First-principles data

Crystal; Symmetry; Theory; Remark; Energy difference ΔE with respect to the P-4m2 phase [meV per atom]
CuPt-ordered GaAlAs2; R3m; LDA; doubtful: it includes the strain energy of another functional's geometry; -1.33
ordered Ga0.5Al0.5P; I-42d, tetragonal; mBEEF; -; -3.73
chalcopyrite Ga0.5Al0.5N; -; PBEsol+D3(BJ); doubtful: it includes the strain energy of another functional's geometry; -5.12
BeZnTe2; Pmc21, orthorhombic; PBE0; doubtful: it includes the strain energy of another functional's geometry; -1.55